Calculated properties

r2SCAN run on tetragonal PtPd2Co2 [I4/mmm, no. 139] finished: magnetic moment per atom = 1.03 μB/atom
r2SCAN run on Y2Sc2HfN5 [R-3m] finished: magnetic moment per atom = 0.00 μB/atom
HSE06 run on triclinic LiLa7Ni8O32 [P1, no. 1] (remark: the magnetic order is undecided) finished: magnetic moment per atom = 0.00 μB/atom
r2SCAN+rVV10 run on tetragonal Ac3GeTe2 [I4/mmm, no. 139] finished: magnetic moment per atom = 0.00 μB/atom
r2SCAN+rVV10 run on Cd30SnSe16S16 [Cm] finished: magnetic moment per atom = 0.00 μB/atom
r2SCAN run on monoclinic Ni4B3 finished: magnetic moment per atom = 0.00 μB/atom
r2SCAN run on tetragonal Co2MnV2Si [I41/amd, no. 141] (remark: the magnetic order is undecided) finished: magnetic moment per atom = 0.00 μB/atom
HSE06 run on triclinic PaSc7Bi7AcSr16O48 [P-1, no. 2] finished: magnetic moment per atom = 0.00 μB/atom
r2SCAN run on tetragonal In4Sc6Y2Ba2O3 [I4mm, no. 107] (remark: the magnetic order is undecided) finished: magnetic moment per atom = 0.05 μB/atom
r2SCAN run on monoclinic TiPtCa2Si2O10 [Pc, no. 7] finished: magnetic moment per atom = 0.00 μB/atom
r2SCAN+rVV10 run on NaHg2InS4 [I-4] finished: magnetic moment per atom = 0.00 μB/atom
r2SCAN run on cubic Ni7GdO12 [Im-3, no. 204] (remark: the magnetic order is undecided) finished: magnetic moment per atom = 0.00 μB/atom